Simulation summary

[HSEsol+SOC] purple plague (AuAl2), -1.5% (111) biaxial strain (remark: without LO-TO splitting): highest-frequency Γ mode without LO–TO splitting = 281 1/cm
[r2SCAN+D3(BJ)] C2H3AuClN (P21/m) (remark: without LO-TO splitting): highest-frequency Γ mode without LO–TO splitting = 3117 1/cm
[DFT-PBEsol] K3HCl2 (P-3m1) (remark: without LO-TO splitting): highest-frequency Γ mode without LO–TO splitting = 612 1/cm
[rVV10] Mg2H2O3 (P-3m1) (remark: without LO-TO splitting): highest-frequency Γ mode without LO–TO splitting = 3736 1/cm
[DFT-PBEsol] Hg3ZnTe4 (I-42m) (remark: without LO-TO splitting): highest-frequency Γ mode without LO–TO splitting = 173 1/cm
[DFT (r2SCAN)] TiCuAg (I4mm) (remark: without LO-TO splitting): highest-frequency Γ mode without LO–TO splitting = 250 1/cm
[DFT (r2SCAN)] Ag2VPO6 (C2/m), at 2 GPa (remark: without LO-TO splitting): highest-frequency Γ mode without LO–TO splitting = 1075 1/cm
[PET-MAD-S 1.6 (machine-learned potential)] SrCuZn2Sn (Imm2) (remark: without LO-TO splitting): highest-frequency Γ mode without LO–TO splitting = 187 1/cm
[DFT (r2SCAN)] V4Ni (C2/m), +3% (001) biaxial strain (remark: without LO-TO splitting): highest-frequency Γ mode without LO–TO splitting = 286 1/cm
[MACE-MPA-0 (machine-learned potential)] Ba2Cu (I4/mmm), lattice fixed to that of Ba2Ag (remark: without LO-TO splitting): highest-frequency Γ mode without LO–TO splitting = 85 1/cm
[PET-OMat-S (machine-learned potential)] Cd3HgZn2Te6 (P3m1), at 0.5 GPa (remark: without LO-TO splitting): highest-frequency Γ mode without LO–TO splitting = 178 1/cm
[PET-OMat-S (machine-learned potential)] ZnSnBi2 (I-42d), -1.5% axial strain in the [001] direction (remark: without LO-TO splitting): highest-frequency Γ mode without LO–TO splitting = 158 1/cm